{"formula": "CaLaPdZn", "sg": "Amm2", "xc": "DFT-r2SCAN", "mean Bader basin volume (Ca) [Å³]": 15.8, "mean Bader basin volume (La) [Å³]": 26.2, "mean Bader basin volume (Pd) [Å³]": 31.9, "mean Bader basin volume (Zn) [Å³]": 29.1}
{"formula": "Fr₂NpBr₆", "sg": "Fm-3m", "xc": "r²SCAN+U", "mean Bader basin volume (Fr) [Å³]": 45.1, "mean Bader basin volume (Np) [Å³]": 19.3, "mean Bader basin volume (Br) [Å³]": 41.5}
{"formula": "Ra₃ZnNb₂O₉", "sg": "P-3m1", "xc": "DFT-r2SCAN", "mean Bader basin volume (Ra) [Å³]": 23.8, "mean Bader basin volume (Zn) [Å³]": 9.3, "mean Bader basin volume (Nb) [Å³]": 9.1, "mean Bader basin volume (O) [Å³]": 12.9}
{"formula": "Ag₂CdP₂S₆", "sg": "C2/c", "xc": "r²SCAN+rVV10", "mean Bader basin volume (Ag) [Å³]": 21.4, "mean Bader basin volume (Cd) [Å³]": 16.7, "mean Bader basin volume (P) [Å³]": 11.4, "mean Bader basin volume (S) [Å³]": 25.6}